1. MgGeAsP (No. 24): r2SCAN+D3(BJ) formation enthalpy -0.37 eV/atom
2. SnS2 (tin disulfide) (No. 60): r²SCAN V/N 22.5 Å3/atom
3. KLaHf2O6 (P4/mmm): SCAN (remark: doubtful: it includes the strain energy of another functional's geometry) formation enthalpy -3.66 eV/atom
4. CdSiSb2 (No. 122): PET-OMat-S (machine-learned potential) bulk modulus 42 GPa